Relaxed structures from a DFT study of the etch step *Ga + *NH2 + HF(g) + NH3(g) → *Ga-F + NH3(g) + NH3(g) (HF turning NH2 into NH3, with NH3 as the proton's relay) on GaN(0001), with NH2 on three in four of the top Ga atoms and NH3 on the rest

They can include metastable forms and reference structures, such as a clean host or a free molecule. Learned potentials proposed many of the starting structures, and made any amorphous part.

A slab (FGa48H40N61), relaxed in r2SCAN+rVV10 with the first 57 atoms held:
150
Lattice="11.0056 0 0 -5.5028 9.5311 0 0 0 27.5" pbc="T T F"
H 1.828 0.011 6
H -0.904 1.588 6
H 1.828 3.165 6
H 7.331 3.188 6
H 4.598 4.766 6
H 7.33 6.342 6
H 1.828 6.365 6
H -0.904 7.942 6
H 1.828 9.52 6
N 7.339 0.003 7.02
N 4.586 1.588 6.954
N 10.085 1.588 7.02
N 1.836 3.18 7.02
N 7.339 3.174 7.02
N -0.917 4.766 6.954
N 4.582 4.766 7.02
N -3.667 6.357 7.02
N 1.836 6.351 7.02
N -0.921 7.943 7.02
N 4.586 7.943 6.954
N -3.667 9.528 7.02
Ga 3.708 0.068 7.603
Ga 0.917 1.588 7.64
Ga 6.342 1.589 7.604
Ga 3.708 3.109 7.603
Ga -1.795 3.245 7.604
Ga 0.839 4.766 7.603
Ga 6.42 4.766 7.64
Ga -1.795 6.286 7.603
Ga 3.708 6.422 7.603
Ga 0.917 7.943 7.64
Ga 6.342 7.943 7.603
Ga 3.708 9.463 7.604
N 3.668 0 9.56
N 9.171 0 9.56
N 0.917 1.589 9.56
N 6.42 1.589 9.56
N -1.834 3.177 9.56
N 3.668 3.177 9.56
N 0.917 4.766 9.56
N 6.42 4.766 9.56
N -1.834 6.354 9.56
N 3.668 6.354 9.56
N -4.586 7.943 9.56
N 0.917 7.943 9.56
Ga 1.834 0 10.198
Ga 7.337 0 10.198
Ga -0.917 1.589 10.198
Ga 4.586 1.589 10.198
Ga 1.834 3.177 10.198
Ga 7.337 3.177 10.198
Ga -0.917 4.766 10.198
Ga 4.586 4.766 10.198
Ga -3.669 6.354 10.198
Ga 1.834 6.354 10.198
Ga -0.917 7.943 10.198
Ga 4.586 7.943 10.198
N 1.835 0.002 12.142
N -0.911 1.587 12.136
N 4.586 1.586 12.149
N 1.833 3.171 12.138
N 7.337 3.182 12.136
N -0.917 4.769 12.145
N 4.59 4.765 12.138
N 1.831 6.36 12.138
N 7.334 6.352 12.14
N -0.916 7.943 12.145
N 4.585 7.943 12.144
N 1.829 9.527 12.139
Ga 9.167 0.005 12.778
Ga 0.918 1.585 12.802
Ga 6.428 1.592 12.782
Ga 3.667 3.181 12.78
Ga 9.172 3.172 12.776
Ga 0.924 4.765 12.778
Ga 6.422 4.766 12.799
Ga 3.665 6.35 12.778
Ga -1.84 6.359 12.791
Ga -4.582 7.944 12.788
Ga 0.914 7.943 12.806
Ga -1.838 9.526 12.797
N 9.163 0.008 14.719
N 0.918 1.581 14.74
N 6.434 1.598 14.725
N -1.829 3.169 14.715
N 3.666 3.181 14.725
N 0.931 4.762 14.719
N 6.421 4.764 14.735
N 3.664 6.346 14.72
N -1.844 6.355 14.738
N -4.585 7.947 14.73
N 0.914 7.944 14.748
N -1.835 9.524 14.754
Ga 4.589 1.591 15.29
Ga -0.909 4.762 15.279
Ga 4.58 7.943 15.28
Ga 1.837 -0.001 15.423
Ga 7.333 0.001 15.389
Ga -0.911 1.585 15.389
Ga 1.829 3.166 15.389
Ga 7.35 3.191 15.39
Ga 4.591 4.762 15.385
Ga 1.835 6.356 15.394
Ga 7.321 6.353 15.412
Ga -0.914 7.929 15.421
N 7.234 0.093 17.306
N 10.076 1.488 17.308
N 4.793 1.706 17.273
N 1.801 3.215 17.31
N 7.509 3.311 17.304
N -0.874 4.744 17.274
N 4.596 4.761 17.32
N 1.896 6.404 17.314
N 7.115 6.419 17.303
N -0.878 7.778 17.326
N 4.474 7.978 17.277
N -3.729 9.378 17.31
H 5.672 1.193 17.5
H 4.89 2.708 17.489
H 5.421 5.337 17.545
H 2.694 3.601 17.608
H -0.028 4.241 17.578
H -1.73 4.253 17.582
H 3.815 5.358 17.593
H -0.849 5.722 17.598
H 1.014 6.822 17.617
H -3.721 7.391 17.585
H 3.597 7.505 17.553
H 4.473 8.965 17.577
H 0.928 0.211 17.732
H 8.1 0.481 17.672
H -0.1 1.944 17.677
H 9.318 2.071 17.656
H 1.832 2.259 17.662
H 7.339 2.411 17.744
H 6.785 3.918 17.674
H 1.829 5.45 17.662
H 5.28 7.484 17.667
H -1.818 7.852 17.701
H 1.703 8.689 17.7
H -3.272 5.821 17.837
H -0.351 8.526 17.766
H 2.534 0.181 17.886
H 4.056 1.352 17.881
H 4.174 4.012 19.228
F 3.209 1.238 19.612
H 3.414 2.223 19.839
N 3.709 3.623 20.058
H 2.845 4.139 20.183
H 4.293 3.797 20.867

A slab (FGa48H40N61), relaxed in r2SCAN+rVV10 with the first 57 atoms held:
150
Lattice="11.0056 0 0 -5.5028 9.5311 0 0 0 27.5" pbc="T T F"
H 1.828 0.011 6
H -0.904 1.588 6
H 1.828 3.165 6
H 7.331 3.188 6
H 4.598 4.766 6
H 7.33 6.342 6
H 1.828 6.365 6
H -0.904 7.942 6
H 1.828 9.52 6
N 7.339 0.003 7.02
N 4.586 1.588 6.954
N 10.085 1.588 7.02
N 1.836 3.18 7.02
N 7.339 3.174 7.02
N -0.917 4.766 6.954
N 4.582 4.766 7.02
N -3.667 6.357 7.02
N 1.836 6.351 7.02
N -0.921 7.943 7.02
N 4.586 7.943 6.954
N -3.667 9.528 7.02
Ga 3.708 0.068 7.603
Ga 0.917 1.588 7.64
Ga 6.342 1.589 7.604
Ga 3.708 3.109 7.603
Ga -1.795 3.245 7.604
Ga 0.839 4.766 7.603
Ga 6.42 4.766 7.64
Ga -1.795 6.286 7.603
Ga 3.708 6.422 7.603
Ga 0.917 7.943 7.64
Ga 6.342 7.943 7.603
Ga 3.708 9.463 7.604
N 3.668 0 9.56
N 9.171 0 9.56
N 0.917 1.589 9.56
N 6.42 1.589 9.56
N -1.834 3.177 9.56
N 3.668 3.177 9.56
N 0.917 4.766 9.56
N 6.42 4.766 9.56
N -1.834 6.354 9.56
N 3.668 6.354 9.56
N -4.586 7.943 9.56
N 0.917 7.943 9.56
Ga 1.834 0 10.198
Ga 7.337 0 10.198
Ga -0.917 1.589 10.198
Ga 4.586 1.589 10.198
Ga 1.834 3.177 10.198
Ga 7.337 3.177 10.198
Ga -0.917 4.766 10.198
Ga 4.586 4.766 10.198
Ga -3.669 6.354 10.198
Ga 1.834 6.354 10.198
Ga -0.917 7.943 10.198
Ga 4.586 7.943 10.198
N 1.835 0.003 12.142
N -0.911 1.586 12.136
N 4.586 1.586 12.149
N 1.831 3.171 12.137
N 7.337 3.181 12.137
N -0.917 4.767 12.145
N 4.591 4.765 12.136
N 1.83 6.36 12.138
N 7.334 6.352 12.139
N -0.916 7.944 12.145
N 4.586 7.943 12.144
N 1.829 9.529 12.14
Ga 9.167 0.004 12.779
Ga 0.918 1.585 12.804
Ga 6.426 1.593 12.785
Ga 3.665 3.181 12.778
Ga 9.172 3.17 12.777
Ga 0.924 4.765 12.779
Ga 6.422 4.766 12.8
Ga 3.666 6.349 12.776
Ga -1.84 6.357 12.788
Ga -4.581 7.944 12.788
Ga 0.915 7.944 12.804
Ga -1.838 9.528 12.797
N 9.162 0.006 14.722
N 0.918 1.583 14.743
N 6.429 1.6 14.733
N -1.829 3.166 14.717
N 3.663 3.185 14.718
N 0.931 4.764 14.721
N 6.422 4.764 14.735
N 3.664 6.347 14.716
N -1.844 6.352 14.736
N -4.582 7.949 14.729
N 0.914 7.945 14.746
N -1.834 9.527 14.756
Ga 4.582 1.6 15.296
Ga -0.909 4.76 15.28
Ga 4.582 7.941 15.28
Ga 1.839 0.002 15.425
Ga 7.328 0.005 15.385
Ga -0.91 1.582 15.394
Ga 1.833 3.17 15.395
Ga 7.35 3.194 15.394
Ga 4.588 4.765 15.386
Ga 1.838 6.356 15.391
Ga 7.321 6.353 15.412
Ga -0.917 7.925 15.408
N 7.287 0.036 17.325
N 10.069 1.474 17.313
N 4.754 1.765 17.279
N 1.761 3.179 17.312
N 7.517 3.29 17.309
N -0.876 4.729 17.275
N 4.65 4.676 17.298
N 1.881 6.441 17.311
N 7.125 6.421 17.302
N -0.851 7.799 17.318
N 4.504 7.921 17.276
N -3.719 9.396 17.309
H 5.637 1.299 17.529
H 4.805 2.791 17.484
H 3.631 7.438 17.549
H 8.18 0.429 17.623
H 1.803 2.207 17.616
H -1.736 4.238 17.577
H -0.029 4.219 17.573
H 5.437 5.276 17.565
H -0.853 5.699 17.612
H 0.964 6.803 17.585
H -3.681 7.38 17.599
H 5.32 7.41 17.628
H 1.857 8.586 17.599
H 4.508 8.894 17.608
H -0.099 1.917 17.68
H 9.325 2.077 17.658
H 7.398 2.369 17.721
H 2.608 3.581 17.704
H 6.748 3.831 17.692
H 3.845 5.129 17.72
H 1.891 5.502 17.702
H -1.783 7.895 17.71
H -0.322 8.588 17.678
H 0.942 0.199 17.76
H -3.306 5.784 17.839
H 2.56 0.101 17.912
H 4.029 1.373 17.877
H 0.951 9.487 19.296
F 3.584 0.568 19.631
H 4.512 0.201 19.861
H 0.331 8.191 20.079
N 0.354 9.205 20.08
H 0.786 9.509 20.944

A slab (FGa48H40N61), relaxed in r2SCAN+rVV10 with the first 57 atoms held:
150
Lattice="11.0056 0 0 -5.5028 9.5311 0 0 0 27.5" pbc="T T F"
H 1.828 0.011 6
H -0.904 1.588 6
H 1.828 3.165 6
H 7.331 3.188 6
H 4.598 4.766 6
H 7.33 6.342 6
H 1.828 6.365 6
H -0.904 7.942 6
H 1.828 9.52 6
N 7.339 0.003 7.02
N 4.586 1.588 6.954
N 10.085 1.588 7.02
N 1.836 3.18 7.02
N 7.339 3.174 7.02
N -0.917 4.766 6.954
N 4.582 4.766 7.02
N -3.667 6.357 7.02
N 1.836 6.351 7.02
N -0.921 7.943 7.02
N 4.586 7.943 6.954
N -3.667 9.528 7.02
Ga 3.708 0.068 7.603
Ga 0.917 1.588 7.64
Ga 6.342 1.589 7.604
Ga 3.708 3.109 7.603
Ga -1.795 3.245 7.604
Ga 0.839 4.766 7.603
Ga 6.42 4.766 7.64
Ga -1.795 6.286 7.603
Ga 3.708 6.422 7.603
Ga 0.917 7.943 7.64
Ga 6.342 7.943 7.603
Ga 3.708 9.463 7.604
N 3.668 0 9.56
N 9.171 0 9.56
N 0.917 1.589 9.56
N 6.42 1.589 9.56
N -1.834 3.177 9.56
N 3.668 3.177 9.56
N 0.917 4.766 9.56
N 6.42 4.766 9.56
N -1.834 6.354 9.56
N 3.668 6.354 9.56
N -4.586 7.943 9.56
N 0.917 7.943 9.56
Ga 1.834 0 10.198
Ga 7.337 0 10.198
Ga -0.917 1.589 10.198
Ga 4.586 1.589 10.198
Ga 1.834 3.177 10.198
Ga 7.337 3.177 10.198
Ga -0.917 4.766 10.198
Ga 4.586 4.766 10.198
Ga -3.669 6.354 10.198
Ga 1.834 6.354 10.198
Ga -0.917 7.943 10.198
Ga 4.586 7.943 10.198
N 1.836 0.007 12.141
N -0.913 1.585 12.14
N 4.586 1.59 12.147
N 1.829 3.177 12.141
N 7.336 3.178 12.14
N -0.917 4.762 12.146
N 4.59 4.763 12.136
N 7.334 6.35 12.136
N 1.831 6.36 12.139
N -0.913 7.943 12.139
N 4.588 7.944 12.145
N 1.831 9.529 12.14
Ga 9.166 0.002 12.788
Ga 0.916 1.591 12.802
Ga 6.424 1.589 12.789
Ga 3.662 3.182 12.784
Ga 9.169 3.167 12.786
Ga 0.921 4.771 12.787
Ga 6.42 4.764 12.798
Ga 3.667 6.349 12.776
Ga -1.837 6.357 12.777
Ga -4.576 7.944 12.778
Ga 0.917 7.944 12.804
Ga -1.832 9.527 12.787
N 0.917 1.593 14.743
N 6.426 1.587 14.734
N 3.654 3.185 14.728
N 9.169 3.159 14.73
N 0.92 4.778 14.736
N 6.42 4.764 14.736
N 3.666 6.347 14.715
N -1.839 6.358 14.716
N -4.567 7.949 14.72
N 0.918 7.945 14.743
N -1.827 9.526 14.738
N 3.663 9.526 14.738
Ga 4.592 1.597 15.293
Ga -0.928 4.763 15.283
Ga 4.596 7.932 15.274
Ga 1.844 0.014 15.387
Ga 10.092 1.574 15.408
Ga 1.818 3.183 15.4
Ga 7.336 3.184 15.411
Ga 4.59 4.765 15.39
Ga 7.334 6.349 15.389
Ga 1.837 6.361 15.401
Ga -0.909 7.932 15.399
Ga 1.835 9.528 15.414
N 1.884 0.052 17.322
N 7.405 0.15 17.3
N 10.168 1.402 17.313
N 4.477 1.738 17.29
N 1.642 3.25 17.313
N 7.422 3.257 17.319
N -0.987 4.725 17.277
N 4.547 4.669 17.305
N 2.003 6.414 17.31
N 7.27 6.416 17.31
N -1.019 7.822 17.307
N 4.69 7.876 17.273
H 4.439 2.759 17.507
H 5.566 7.375 17.524
H 0.968 0.426 17.586
H 3.601 1.277 17.566
H 7.47 2.281 17.628
H -1.847 4.21 17.551
H -0.136 4.232 17.593
H 3.739 5.223 17.599
H -1.019 5.69 17.622
H -2.844 6.827 17.599
H 1.731 7.332 17.648
H 3.876 7.366 17.633
H -3.669 8.606 17.609
H 4.723 8.848 17.61
H 9.253 1.567 17.719
H -0.237 2.127 17.697
H 1.776 2.32 17.698
H 6.535 3.585 17.692
H 2.393 3.799 17.721
H 5.339 5.17 17.698
H 7.328 5.462 17.664
H -1.539 8.613 17.672
H 5.234 1.324 17.829
H 1.445 5.735 17.813
H -0.115 7.87 17.759
H 2.733 9.361 17.775
H 1.115 9.441 17.89
H -2.899 9.526 19.317
F 5.53 0.152 19.63
H -0.939 9.484 19.879
N -2.367 9.203 20.131
H -2.534 8.207 20.213
H 2.767 0.12 20.962

A slab (FGa48H34N59), relaxed in r2SCAN+rVV10 with the first 57 atoms held:
142
Lattice="11.0056 0 0 -5.5028 9.5311 0 0 0 27.5" pbc="T T F"
H 1.828 0.011 6
H -0.904 1.588 6
H 1.828 3.165 6
H 7.331 3.188 6
H 4.598 4.766 6
H 7.33 6.342 6
H 1.828 6.365 6
H -0.904 7.942 6
H 1.828 9.52 6
N 7.339 0.003 7.02
N 4.586 1.588 6.954
N 10.085 1.588 7.02
N 1.836 3.18 7.02
N 7.339 3.174 7.02
N -0.917 4.766 6.954
N 4.582 4.766 7.02
N -3.667 6.357 7.02
N 1.836 6.351 7.02
N -0.921 7.943 7.02
N 4.586 7.943 6.954
N -3.667 9.528 7.02
Ga 3.708 0.068 7.603
Ga 0.917 1.588 7.64
Ga 6.342 1.589 7.604
Ga 3.708 3.109 7.603
Ga -1.795 3.245 7.604
Ga 0.839 4.766 7.603
Ga 6.42 4.766 7.64
Ga -1.795 6.286 7.603
Ga 3.708 6.422 7.603
Ga 0.917 7.943 7.64
Ga 6.342 7.943 7.603
Ga 3.708 9.463 7.604
N 3.668 0 9.56
N 9.171 0 9.56
N 0.917 1.589 9.56
N 6.42 1.589 9.56
N -1.834 3.177 9.56
N 3.668 3.177 9.56
N 0.917 4.766 9.56
N 6.42 4.766 9.56
N -1.834 6.354 9.56
N 3.668 6.354 9.56
N -4.586 7.943 9.56
N 0.917 7.943 9.56
Ga 1.834 0 10.198
Ga 7.337 0 10.198
Ga -0.917 1.589 10.198
Ga 4.586 1.589 10.198
Ga 1.834 3.177 10.198
Ga 7.337 3.177 10.198
Ga -0.917 4.766 10.198
Ga 4.586 4.766 10.198
Ga -3.669 6.354 10.198
Ga 1.834 6.354 10.198
Ga -0.917 7.943 10.198
Ga 4.586 7.943 10.198
N 1.834 0.005 12.141
N -0.913 1.583 12.141
N 4.586 1.592 12.143
N 1.829 3.172 12.139
N 7.338 3.183 12.138
N -0.918 4.761 12.146
N 4.591 4.765 12.137
N 1.833 6.356 12.135
N 7.332 6.353 12.14
N -0.914 7.941 12.145
N 4.587 7.944 12.147
N 1.832 9.53 12.136
Ga 3.667 0.004 12.778
Ga 9.165 0.002 12.79
Ga 0.915 1.587 12.81
Ga 6.426 1.593 12.782
Ga 3.663 3.184 12.782
Ga 9.171 3.165 12.788
Ga 0.923 4.766 12.783
Ga 6.42 4.766 12.805
Ga -1.843 6.349 12.776
Ga 3.667 6.349 12.781
Ga -4.58 7.947 12.791
Ga 0.926 7.943 12.791
N 3.678 0.003 14.732
N 0.918 1.583 14.75
N 6.429 1.597 14.717
N 3.659 3.187 14.72
N 9.176 3.158 14.732
N 0.924 4.769 14.725
N 6.421 4.77 14.743
N -1.844 6.348 14.731
N 3.66 6.346 14.718
N 0.924 7.945 14.733
N -4.577 7.953 14.738
N 3.651 9.529 14.736
Ga 4.595 1.607 15.294
Ga -0.913 4.755 15.29
Ga -0.911 7.935 15.286
Ga 4.581 7.934 15.292
Ga 1.845 0.01 15.417
Ga 7.329 0.008 15.41
Ga 10.095 1.569 15.413
Ga 1.828 3.177 15.403
Ga 7.341 3.186 15.403
Ga 4.587 4.766 15.397
Ga 1.833 6.358 15.406
Ga 7.323 6.356 15.415
F -0.911 7.889 17.137
N 2.09 0.12 17.303
N 7.147 0.114 17.31
N 10.131 1.34 17.313
N 4.607 1.709 17.28
N 1.696 3.199 17.313
N 7.459 3.242 17.313
N -0.929 4.679 17.285
N 4.591 4.679 17.309
N 1.912 6.406 17.315
N 7.206 6.382 17.32
N 4.587 7.912 17.28
H 4.599 2.715 17.536
H 3.76 1.243 17.628
H 5.459 1.258 17.634
H 1.817 2.227 17.607
H 7.415 2.273 17.634
H -1.791 4.169 17.562
H -0.079 4.162 17.576
H 5.38 5.233 17.641
H 3.729 7.437 17.6
H 5.427 7.396 17.588
H -2.748 8.949 17.615
H 4.621 8.904 17.579
H 0.964 8.957 17.619
H 9.288 1.708 17.742
H -0.123 1.892 17.716
H 2.5 3.666 17.724
H 6.611 3.653 17.693
H 3.785 5.188 17.666
H 1.695 5.495 17.707
H 7.483 5.484 17.707
H -0.928 5.615 17.684
H 1.184 7.02 17.667
H -3.148 7.055 17.71
H 2.493 9.447 17.826
H 1.247 0.006 17.853

A slab (FGa48H34N59), relaxed in r2SCAN+rVV10 with the first 57 atoms held:
142
Lattice="11.0056 0 0 -5.5028 9.5311 0 0 0 27.5" pbc="T T F"
H 1.828 0.011 6
H -0.904 1.588 6
H 1.828 3.165 6
H 7.331 3.188 6
H 4.598 4.766 6
H 7.33 6.342 6
H 1.828 6.365 6
H -0.904 7.942 6
H 1.828 9.52 6
N 7.339 0.003 7.02
N 4.586 1.588 6.954
N 10.085 1.588 7.02
N 1.836 3.18 7.02
N 7.339 3.174 7.02
N -0.917 4.766 6.954
N 4.582 4.766 7.02
N -3.667 6.357 7.02
N 1.836 6.351 7.02
N -0.921 7.943 7.02
N 4.586 7.943 6.954
N -3.667 9.528 7.02
Ga 3.708 0.068 7.603
Ga 0.917 1.588 7.64
Ga 6.342 1.589 7.604
Ga 3.708 3.109 7.603
Ga -1.795 3.245 7.604
Ga 0.839 4.766 7.603
Ga 6.42 4.766 7.64
Ga -1.795 6.286 7.603
Ga 3.708 6.422 7.603
Ga 0.917 7.943 7.64
Ga 6.342 7.943 7.603
Ga 3.708 9.463 7.604
N 3.668 0 9.56
N 9.171 0 9.56
N 0.917 1.589 9.56
N 6.42 1.589 9.56
N -1.834 3.177 9.56
N 3.668 3.177 9.56
N 0.917 4.766 9.56
N 6.42 4.766 9.56
N -1.834 6.354 9.56
N 3.668 6.354 9.56
N -4.586 7.943 9.56
N 0.917 7.943 9.56
Ga 1.834 0 10.198
Ga 7.337 0 10.198
Ga -0.917 1.589 10.198
Ga 4.586 1.589 10.198
Ga 1.834 3.177 10.198
Ga 7.337 3.177 10.198
Ga -0.917 4.766 10.198
Ga 4.586 4.766 10.198
Ga -3.669 6.354 10.198
Ga 1.834 6.354 10.198
Ga -0.917 7.943 10.198
Ga 4.586 7.943 10.198
N 1.833 0.005 12.139
N 7.334 0.001 12.14
N -0.914 1.584 12.141
N 4.587 1.591 12.146
N 1.829 3.172 12.136
N 7.339 3.182 12.142
N -0.919 4.762 12.145
N 4.591 4.763 12.138
N 1.836 6.359 12.135
N 7.329 6.352 12.139
N -0.911 7.941 12.143
N 4.585 7.943 12.145
Ga 3.665 0.001 12.774
Ga 9.167 0.001 12.792
Ga 0.915 1.588 12.806
Ga 6.426 1.595 12.789
Ga 3.66 3.183 12.783
Ga 9.173 3.166 12.791
Ga 0.924 4.768 12.776
Ga 6.419 4.764 12.808
Ga 3.67 6.347 12.784
Ga -1.844 6.352 12.771
Ga -4.583 7.946 12.789
Ga 0.927 7.944 12.793
N 0.916 1.585 14.741
N 6.426 1.605 14.737
N -1.821 3.162 14.742
N 3.65 3.182 14.723
N 0.925 4.774 14.712
N 6.421 4.765 14.747
N 3.666 6.338 14.722
N -1.848 6.356 14.72
N 0.927 7.943 14.74
N -4.582 7.953 14.732
N -1.829 9.527 14.724
N 3.651 9.525 14.735
Ga 4.585 1.599 15.289
Ga -0.911 4.77 15.276
Ga -0.912 7.937 15.291
Ga 4.579 7.934 15.305
Ga 1.838 0.008 15.409
Ga 7.323 0.005 15.415
Ga 10.097 1.559 15.417
Ga 1.815 3.178 15.397
Ga 7.352 3.193 15.407
Ga 4.588 4.755 15.402
Ga 1.839 6.353 15.401
Ga 7.321 6.362 15.412
F -0.931 7.872 17.14
N 7.336 0.04 17.315
N 2.04 0.137 17.297
N 10.138 1.297 17.298
N 4.438 1.65 17.272
N 1.618 3.241 17.306
N 7.522 3.331 17.308
N 4.599 4.598 17.313
N -0.889 4.811 17.272
N 1.926 6.393 17.307
N 7.198 6.375 17.313
N 4.597 7.831 17.286
H 3.498 1.249 17.497
H 1.592 2.276 17.631
H 4.513 2.645 17.563
H -0.05 4.274 17.567
H -1.764 4.378 17.598
H 7.433 5.439 17.643
H -0.838 5.776 17.597
H 5.433 7.286 17.563
H 3.721 7.382 17.596
H 7.091 0.961 17.658
H 9.24 0.981 17.659
H 5.144 1.074 17.719
H 8.098 2.596 17.702
H 2.458 3.615 17.738
H 3.815 5.127 17.69
H 5.411 5.101 17.665
H 1.711 5.478 17.691
H -3.117 6.994 17.722
H 1.206 7.004 17.68
H 4.657 8.785 17.65
H -2.928 8.9 17.686
H 1.186 8.918 17.741
H 1.137 0.176 17.76
H 6.647 3.357 17.821
H -0.518 2.053 17.873

A slab (FGa48H34N59), relaxed in r2SCAN+rVV10 with the first 57 atoms held:
142
Lattice="11.0056 0 0 -5.5028 9.5311 0 0 0 27.5" pbc="T T F"
H 1.828 0.011 6
H -0.904 1.588 6
H 1.828 3.165 6
H 7.331 3.188 6
H 4.598 4.766 6
H 7.33 6.342 6
H 1.828 6.365 6
H -0.904 7.942 6
H 1.828 9.52 6
N 7.339 0.003 7.02
N 4.586 1.588 6.954
N 10.085 1.588 7.02
N 1.836 3.18 7.02
N 7.339 3.174 7.02
N -0.917 4.766 6.954
N 4.582 4.766 7.02
N -3.667 6.357 7.02
N 1.836 6.351 7.02
N -0.921 7.943 7.02
N 4.586 7.943 6.954
N -3.667 9.528 7.02
Ga 3.708 0.068 7.603
Ga 0.917 1.588 7.64
Ga 6.342 1.589 7.604
Ga 3.708 3.109 7.603
Ga -1.795 3.245 7.604
Ga 0.839 4.766 7.603
Ga 6.42 4.766 7.64
Ga -1.795 6.286 7.603
Ga 3.708 6.422 7.603
Ga 0.917 7.943 7.64
Ga 6.342 7.943 7.603
Ga 3.708 9.463 7.604
N 3.668 0 9.56
N 9.171 0 9.56
N 0.917 1.589 9.56
N 6.42 1.589 9.56
N -1.834 3.177 9.56
N 3.668 3.177 9.56
N 0.917 4.766 9.56
N 6.42 4.766 9.56
N -1.834 6.354 9.56
N 3.668 6.354 9.56
N -4.586 7.943 9.56
N 0.917 7.943 9.56
Ga 1.834 0 10.198
Ga 7.337 0 10.198
Ga -0.917 1.589 10.198
Ga 4.586 1.589 10.198
Ga 1.834 3.177 10.198
Ga 7.337 3.177 10.198
Ga -0.917 4.766 10.198
Ga 4.586 4.766 10.198
Ga -3.669 6.354 10.198
Ga 1.834 6.354 10.198
Ga -0.917 7.943 10.198
Ga 4.586 7.943 10.198
N 1.833 0.007 12.139
N -0.913 1.586 12.141
N 4.583 1.591 12.146
N 1.827 3.176 12.141
N 7.338 3.182 12.14
N -0.916 4.764 12.147
N 4.591 4.762 12.138
N 7.334 6.349 12.137
N 1.834 6.357 12.136
N -0.915 7.942 12.135
N 4.589 7.941 12.143
N 1.831 9.529 12.145
Ga 9.175 0 12.778
Ga 0.917 1.59 12.81
Ga 6.42 1.598 12.776
Ga 3.658 3.183 12.788
Ga 9.172 3.17 12.791
Ga 0.923 4.77 12.79
Ga 6.42 4.766 12.806
Ga 3.67 6.347 12.782
Ga -1.838 6.358 12.781
Ga -4.576 7.944 12.782
Ga 0.913 7.935 12.791
Ga -1.837 9.526 12.783
N 0.912 1.59 14.75
N 6.42 1.599 14.731
N 3.65 3.182 14.732
N 9.176 3.164 14.737
N 0.924 4.781 14.736
N 6.423 4.762 14.743
N 3.671 6.341 14.717
N -1.837 6.365 14.718
N -4.572 7.946 14.72
N 0.915 7.936 14.734
N -1.834 9.523 14.725
N 3.667 9.522 14.731
Ga 4.574 1.591 15.29
Ga -0.922 4.774 15.292
Ga 4.597 7.925 15.293
Ga 1.825 9.529 15.287
Ga 1.837 0.005 15.403
Ga 10.092 1.573 15.417
Ga 1.814 3.181 15.414
Ga 7.347 3.188 15.415
Ga 4.592 4.757 15.404
Ga -3.668 6.353 15.397
Ga 1.845 6.357 15.41
Ga -0.914 7.941 15.406
F 7.291 0.019 17.137
N 1.923 0.109 17.313
N 10.062 1.307 17.303
N 4.515 1.641 17.286
N 1.597 3.264 17.314
N 7.429 3.278 17.319
N 4.581 4.626 17.313
N -0.946 4.781 17.28
N 7.258 6.394 17.308
N 2.029 6.46 17.31
N -0.911 7.849 17.315
N 4.677 7.863 17.279
H 5.553 7.367 17.535
H 1.021 0.488 17.608
H 9.123 1.074 17.612
H 3.643 1.161 17.575
H 4.501 2.643 17.563
H -1.813 4.313 17.587
H -0.103 4.256 17.58
H 3.764 5.148 17.636
H 7.344 5.435 17.642
H -0.927 5.762 17.598
H 1.766 7.39 17.624
H 3.861 7.35 17.632
H 4.698 8.829 17.628
H 5.326 1.175 17.686
H 1.692 2.337 17.717
H 7.696 2.381 17.709
H 6.512 3.48 17.708
H 2.34 3.804 17.745
H 5.362 5.154 17.695
H -2.905 6.84 17.665
H -0.017 8.172 17.67
H -1.593 8.491 17.709
H -3.575 8.71 17.723
H 1.439 5.817 17.825
H -0.627 2.096 17.855
